Computed values

At the DFT-r2SCAN level, vacancy-mediated Cu diffusion on the Zn sublattice in B4 ZnO (path: the lowest for long-range travel within one plane, charge -2) (remark: a rival form or path lies close; not checked against measurements) shows a ΔV_m (> 0 if the migration barrier rises under compression) of -5.8 Å^3.
At the DFT-PBEsol level, Pdᵢ migration in ordered Hf₀.₅Zr₀.₅O₂ (space group Pc, no. 7) (an ordered alloy, path: the lowest for long-range travel along one line, charge +2) (remark: a rival form or path lies close; not checked against measurements) shows a ΔV_m (> 0 if the migration barrier rises under compression) of 5.7 Å^3, a rate of change of the diffusion barrier with equibiaxial tensile strain in the (001) plane of -59 meV/% and a strain sensitivity of the diffusion (migration) barrier, ∂E_m/∂ε, uniaxial stress along [100], tension positive of -20 meV/%.
At the DFT-HSE06 level, In migration by the vacancy mechanism in C (space group Fd-3m) (path: the lowest for long-range travel, on C's site, paired with a vacancy of C, charge +1) (remark: the same calculation in r2SCAN missed its lab check) shows a ΔV_m (> 0 if the migration barrier rises under compression) of 7.2 Å^3, a rate of change of the diffusion barrier with equibiaxial tensile strain in the (001) plane, lowest value over orientations of -462 meV/%, a strain derivative of the migration barrier for biaxial strain in the (001) plane (tensile positive), maximum over orientations of -304 meV/%, a lower limit over orientations of the slope of hopping barrier versus tensile strain, uniaxial loading along [110] of -583 meV/% and a maximum strain derivative of the migration barrier over orientations, uniaxial stress along [110] (tensile strain positive) of 126 meV/%.
At the DFT-PBEsol level, Kᵢ migration in Si-I (path: the lowest for long-range travel, charge +1) (remark: the same calculation in r2SCAN missed its lab check) shows a ΔV_m (> 0 if the migration barrier rises under compression) of 1.4 Å^3, a rate of change of the diffusion barrier with equibiaxial tensile strain in the (001) plane of -10 meV/%, a lower limit over orientations of the slope of hopping barrier versus tensile strain, uniaxial loading along [110] of -73 meV/% and a maximum strain derivative of the migration barrier over orientations, uniaxial stress along [110] (tensile strain positive) of 64 meV/%.
At the DFT-PBEsol level, Mg migration by the vacancy mechanism in hcp Ru (space group P63/mmc) (path: the lowest for long-range travel, on Ru's site, paired with a vacancy of Ru) (remark: a rival form or path lies close; this method missed its lab check) shows a ΔV_m (> 0 if the migration barrier rises under compression) of 1.5 Å^3, a rate of change of the diffusion barrier with equibiaxial tensile strain in the (001) plane of -67 meV/%, a lower limit over orientations of the slope of hopping barrier versus tensile strain, uniaxial loading along [100] of -55 meV/% and a maximum strain derivative of the migration barrier over orientations, uniaxial stress along [100] (tensile strain positive) of 36 meV/%.
At the DFT-PBEsol level, Se migration by the vacancy mechanism in 4H-SiC (space group P63mc) (path: the lowest for long-range travel within one plane, on Si's site, paired with a vacancy of Si, charge -2) (remark: a rival form or path lies close; not checked against measurements) shows a ΔV_m (> 0 if the migration barrier rises under compression) of 3.5 Å^3, a rate of change of the diffusion barrier with equibiaxial tensile strain in the (001) plane of -108 meV/%, a lower limit over orientations of the slope of hopping barrier versus tensile strain, uniaxial loading along [100] of -90 meV/% and a maximum strain derivative of the migration barrier over orientations, uniaxial stress along [100] (tensile strain positive) of 53 meV/%.
According to DFT-PBEsol, vacancy-mediated Au diffusion on the Rh sublattice in fcc Rh (path: the lowest for long-range travel) (remark: this method missed its lab check) has a ΔV_m (> 0 if the migration barrier rises under compression) of 2.8 Å^3, a rate of change of the diffusion barrier with equibiaxial tensile strain in the (111) plane, lowest value over orientations of -93 meV/%, a strain derivative of the migration barrier for biaxial strain in the (111) plane (tensile positive), maximum over orientations of -60 meV/%, a lower limit over orientations of the slope of hopping barrier versus tensile strain, uniaxial loading along [100] of -140 meV/% and a maximum strain derivative of the migration barrier over orientations, uniaxial stress along [100] (tensile strain positive) of 46 meV/%.
At the DFT-HSE06 level, vacancy-mediated Sn diffusion on the Ga sublattice in zinc-blende GaAs (space group F4̄3m, no. 216) (path: the lowest for long-range travel, charge -2) (remark: a rival form or path lies close; the same calculation in r2SCAN missed its lab check) shows a ΔV_m (> 0 if the migration barrier rises under compression) of 1.7 Å^3, a rate of change of the diffusion barrier with equibiaxial tensile strain in the (001) plane, lowest value over orientations of -60 meV/%, a strain derivative of the migration barrier for biaxial strain in the (001) plane (tensile positive), maximum over orientations of 79 meV/%, a lower limit over orientations of the slope of hopping barrier versus tensile strain, uniaxial loading along [110] of -30 meV/% and a maximum strain derivative of the migration barrier over orientations, uniaxial stress along [110] (tensile strain positive) of 54 meV/%.